At the r2SCAN+SOC level, conduction electrons in YNbO₄ (yttrium niobate) in P2/c, monoclinic shows a thermopower at 300 K for a doping level of 1e+18 cm⁻³ of -653 uV/K, a thermopower at 300 K for a doping level of 1e+19 cm⁻³ of -456 uV/K, a thermopower at 300 K for a doping level of 1e+20 cm⁻³ of -262 uV/K and a thermopower at 300 K for a doping level of 1e+21 cm⁻³ of -97 uV/K.

At the r2SCAN+SOC level, conduction electrons in Al₃O₆Y in C2/c, monoclinic shows a peak relaxation-time-normalized power factor at 300 K of 2.9 ×10¹⁰ W/(m K² s), a peak relaxation-time-normalized power factor at 600 K of 7.6 ×10¹⁰ W/(m K² s) and a peak relaxation-time-normalized power factor at 900 K of 13 ×10¹⁰ W/(m K² s).

At the DFT (r2SCAN) level, ZrV2O7 in Pa-3 shows an average vibrational frequency of the zirconium atoms of 204 1/cm, an average vibrational frequency of the vanadium atoms of 432 1/cm and an average vibrational frequency of the oxygen atoms of 402 1/cm.

At the DFT (r2SCAN) level, CdO₂Zn in P3m1, trigonal (remark: signs depend on the cell's orientation) shows a piezoelectric modulus d15 of -39.3 pC/N, a piezoelectric modulus d22 of 7.3 pC/N, a piezoelectric modulus d31 of -7.0 pC/N and a piezoelectric modulus d33 of 11.9 pC/N.

According to r2SCAN+U, MgMn₂O₄ (magnesium manganite) in Imma, orthorhombic has a √⟨u²⟩ per Cartesian component for Mg at 298 K of 0.071 Å, a √⟨u²⟩ per Cartesian component for Mn at 298 K of 0.066 Å and a √⟨u²⟩ per Cartesian component for O at 298 K of 0.072 Å.

According to HSE06+SOC, conduction electrons in N₂SSr₄ in Cmcm, orthorhombic has a thermopower at 900 K for a doping level of 1e+18 cm⁻³ of -494 uV/K, a thermopower at 900 K for a doping level of 1e+19 cm⁻³ of -300 uV/K and a thermopower at 900 K for a doping level of 1e+20 cm⁻³ of -130 uV/K.

At the r2SCAN+rVV10 level, 4H-lead iodide in P6₃mc, hexagonal shows a √⟨u²⟩ per Cartesian component for Pb at 298 K of 0.174 Å and a √⟨u²⟩ per Cartesian component for I at 298 K of 0.175 Å.

According to DFT (r2SCAN), CdGeLi₂S₄ in Pmn2₁, orthorhombic has a F_vib(50 K) of 45 meV/atom, a F_vib(100 K) of 42 meV/atom, a F_vib(200 K) of 27 meV/atom, a F_vib(298 K) of 3 meV/atom, a F_vib(600 K) of -111 meV/atom and a F_vib(1000 K) of -319 meV/atom.

At the DFT (r2SCAN) level, CuO₆Pt₂Rh in Cmmm, orthorhombic shows a ⟨ωph⟩ of 377 1/cm, a first-moment Debye temperature of 724 K, a largest phonon band gap of 16 1/cm, a ZPVE of 70.2 meV/atom and a mass-specific isochoric heat capacity at 298 K of 0.284 J g⁻¹ K⁻¹.

According to DFT (r2SCAN), AgZnPdF6 in C2/c has a √⟨u²⟩ per Cartesian component for Ag at 298 K of 0.121 Å, a √⟨u²⟩ per Cartesian component for Zn at 298 K of 0.120 Å, a √⟨u²⟩ per Cartesian component for Pd at 298 K of 0.108 Å and a √⟨u²⟩ per Cartesian component for F at 298 K of 0.144 Å.

According to DFT (r2SCAN), CuO₂Se₂Sr₂Zn in P3m1, trigonal (evaluated at temperature T = 300 K) has a frequency below which phonons contribute 50% of κL in 100 nm grains of 66 1/cm and a frequency below which phonons contribute 90% of κL in 100 nm grains of 134 1/cm.

According to DFT (r2SCAN), BaF₄Pd in I4/mcm, tetragonal has a F_vib(50 K) of 42 meV/atom, a F_vib(100 K) of 38 meV/atom, a F_vib(200 K) of 21 meV/atom, a F_vib(298 K) of -6 meV/atom, a F_vib(600 K) of -128 meV/atom and a F_vib(1000 K) of -348 meV/atom.